Computed values

alpha-AlF₃, chlorine interstitial defect, under the most favourable growth conditions for the dopant, Δμ_Cl = -1.2 eV relative to the elemental phase / r2SCAN with HSE06 band edges (remark: a lower state may be missing; the guest may have taken a host atom's site; not checked against measurements) / formation energy (charge -1, Fermi level at VBM): 11.23 eV
CN adsorbed on Ru(10-15), in-plane cell area 1.35 nm² / RPBE//rev-vdW-DF2 (remark: the surface itself rearranges) / ΔEf per adsorbate at θ = 11.8 nm⁻² (ref. CH₄(g), NH₃(g), H₂(g)): 2.86 eV / ΔEf per adsorbate at θ = 14.8 nm⁻² (ref. CH₄(g), NH₃(g), H₂(g)): 3.22 eV / ΔEf per adsorbate at θ = 15.5 nm⁻² (ref. CH₄(g), NH₃(g), H₂(g)): 3.26 eV
monoclinic (P21/c) HfO2 with Mg on 3.12% of the cation sites and compensating vacancies on 1.56% of the O sites, clamped to the polar phase's (111) plane at -3% biaxial strain, in its own lowest orientation, one quasi-random Hf31MgO63 cell / r2SCAN+rVV10 (remark: the monoclinic phase is strongly distorted) / average Born effective charge of Mg: 2.23 e / average Born effective charge of Hf: 5.12 e / average Born effective charge of O: -2.55 e
a-SiO₂ (4.1 OH/nm²), reaction O-H* + SiMe(OMe)3 → O-SiMe(OMe)2* + MeOH (first ligand exchange), in-plane supercell area of 1.45 nm² / transition-state theory on rev-vdW-DF2//r2SCAN+rVV10 (remark: r2SCAN+rVV10 missed its lab check on barriers; one patch of a glass that a learned potential made) / log10(k/s⁻¹) from the adsorbed state at 100 °C: -3.3 / log10(k/s⁻¹) from the adsorbed state at 200 °C: -0.1 / log10(k/s⁻¹) from the adsorbed state at 300 °C: 2.0 / log10(k/s⁻¹) from the adsorbed state at 400 °C: 3.5